Formula; Symmetry; Functional; Result
ordered PbGe3.5Si1.5; P3m1; PET-OMat-S (machine-learned potential); "elastic tensor component C44 25.23 GPa; Voigt-Reuss-Hill Poisson ratio ν_VRH 0.261; longitudinal sound speed in the polycrystalline material 4.064 km/s; isotropic aggregate VS 2.311 km/s; Debye temperature ΘD from the average sound velocity 258.8 K"
Hf2InC MAX phase; -; DFT (LDA); N(E) within ~0.2 eV of EF 0.254 states/eV per atom